MACE-MPA-0 (machine-learned potential) run on monoclinic Sn8S5SeTe2 (space group P2/m, monoclinic) finished: formation energy from the elements = -0.4 eV per atom
HSE06 run on triclinic InCdAg3Au4 (space group P-1, triclinic), P-1 order with 100% unlike pairs (remark: doubtful: it includes the strain energy of another functional's geometry) finished: formation energy from the elements = -0.1 eV per atom